Calculated properties

* amorphous Al0.82Zr0.18O1.59: r²SCAN (remark: a learned potential made the glass) low-frequency dielectric constant 12.2
* amorphous W40Pb22Te38 oxide: r2SCAN with HSE06's shift (remark: a learned potential made the glass) calculated optical band gap E_g from the Tauc plot 3.75 eV, n(633 nm) 2.096
* amorphous Al2O3-MgO (37 mol% Al2O3, balance MgO): r2SCAN+rVV10 (remark: a learned potential made the glass) mass density (ρ) 2.999 g/cm3, Young's modulus 136 GPa, mean cation coordination number 4.56, bond length averaged over all bonds 1.907 Å, formation energy per atom -3.10 eV per atom
* amorphous Si0.72B0.2Al0.08OxNy (N/(N+O) = 0.46): r2SCAN+rVV10 (remark: a learned potential made the glass) mass density (ρ) 2.588 g/cm3, Young's modulus 133 GPa, mean cation coordination number 3.78, bond length averaged over all bonds 1.655 Å, formation energy per atom -1.95 eV per atom
* amorphous Ge15Se41Te44: r2SCAN with HSE06's shift (remark: a learned potential made the glass; this method failed a lab check: Tauc gap, between like materials) calculated optical band gap E_g from the Tauc plot 0.888 eV
* amorphous Ge21Se79: r²SCAN (remark: a learned potential made the glass) low-frequency dielectric constant 7.21
* amorphous Mg50Si50 oxynitride with 28% N: r²SCAN (remark: a learned potential made the glass) formation energy per atom -2.375 eV per atom
* amorphous SnO2-SiO2-Ga2O3-ZnO (19 mol% SiO2, 10.6 mol% ZnO and 5.8 mol% Ga2O3, balance SnO2): r2SCAN+rVV10 (remark: a learned potential made the glass) mass density (ρ) 5.675 g/cm3, Young's modulus 111 GPa, mean cation coordination number 5.24, bond length averaged over all bonds 1.982 Å, formation energy per atom -1.96 eV per atom
* amorphous Ge35Se31Te34: r2SCAN with HSE06's shift (remark: a learned potential made the glass) n(1550 nm) 3.691
* amorphous Zr41Hf23Y20Al16 oxynitride with 35% N: r²SCAN (remark: a learned potential made the glass) low-frequency dielectric constant 25.5
* amorphous As29Ge27Te44: r²SCAN (remark: a learned potential made the glass) low-frequency dielectric constant 22.2
* amorphous SnO2-In2O3-Ga2O3-ZnO (15 mol% In2O3, 6 mol% ZnO and 4.8 mol% Ga2O3, balance SnO2): r²SCAN (remark: a learned potential made the glass) low-frequency dielectric constant 16.0
* amorphous SnO2-Ga2O3-WO3-SiO2 (15.1 mol% WO3, 9.7 mol% SiO2 and 7.5 mol% Ga2O3, balance SnO2): r²SCAN (remark: a learned potential made the glass) low-frequency dielectric constant 12.7
* amorphous Si19Ge15Sb12Se54: r2SCAN+rVV10 (remark: a learned potential made the glass) mass density (ρ) 4.149 g/cm3, Young's modulus 20.5 GPa, average coordination number Z 2.81, bond length averaged over all bonds 2.439 Å, formation energy per atom -0.239 eV per atom
* amorphous As37Se63: HSE (remark: a learned potential made the glass) calculated E_g excluding tail states 2.18 eV
* amorphous As14Sb26Se60: r2SCAN+rVV10 (remark: a learned potential made the glass) mass density (ρ) 4.999 g/cm3, Young's modulus 17.8 GPa, average coordination number Z 2.53, bond length averaged over all bonds 2.576 Å, formation energy per atom -0.128 eV per atom